At the r²SCAN with HSE06 band edges level, a ZrIr$_3$ contact to c-BN (001) (remark: this method failed its lab check) shows an electron injection barrier of 3.79 eV and a hole injection barrier of 2.00 eV.
According to r²SCAN+rVV10, AlGaAs$_2$ (112) (P-4m2) [zincblende (110)] covered by InP (110) (F-43m), lattice match 2 (remark: not checked against measurements) has a valence band offset ΔE$_v$ (positive if lower in AlGaAs$_2$) of -0.11 eV and a conduction band offset ΔE$_c$ (positive if lower in AlGaAs$_2$) of -0.43 eV.
According to r²SCAN+rVV10, Rh (001) deposited on LiCl (110) has an interface spacing of 2.41 Å.
At the a dielectric-dependent hybrid + SOC level, the PbTi0.75Zr0.25O3/Ag0.5Na0.5TaO3 heterojunction, (001) orientation, at the in-plane lattice constant of PbTi0.75Zr0.25O3 shows a valence band offset ΔE$_v$ (positive if lower in Ag0.5Na0.5TaO3) of 0.639 eV, a calculated E$_g$(PbTi0.75Zr0.25O3) of 2.483 eV and a calculated E$_g$(Ag0.5Na0.5TaO3) of 3.546 eV.
At the r²SCAN+rVV10 with HSE06 band edges level, monolayer GaSe on Ga(010) (remark: this method failed a lab check: a barrier's change between two contacts, against spectra) shows an electron injection barrier of 1.026 eV and a hole injection barrier of 1.962 eV.
According to r2SCAN meta-GGA, B_Si at the SiO$_2$/4H-SiC(0001) interface (1.74 × 10¹⁴ atoms per square centimeter) (remark: energies inside the insulator are largely the cost of charging the slab; an idealized interface; this method failed its lab check) has a ΔE(X_Si, 4H-SiC bulk) vs. main interface site of 0.24 eV, an E(Si site, 5th atomic layer of 4H-SiC) − E(main interface site) of 0.27 eV, an E$_{rel}$ (X_Si, layer 3 of 4H-SiC) vs. main interface site of 0.16 eV, a relative energy of the substitutional impurity on the Si site in the 1st atomic layer of 4H-SiC (main interface site = 0) of 0.00 eV and an energy change on moving the impurity from the main interface site to the Si site in the bulk of SiO$_2$ of 1.86 eV.
At the r2SCAN meta-GGA level, crystalline Ti$_3$V in contact with a-HfO$_2$, with 2 interfacial O atoms per nm² (remark: a learned potential made the glass; this method failed its lab check) shows an effective workfunction Φ$_{eff}$ of 3.555 eV.
According to r²SCAN with HSE06 band edges, a MgRh contact to Si (110) (remark: this method failed its lab check) has an electron injection barrier of 0.60 eV and a hole injection barrier of 0.52 eV.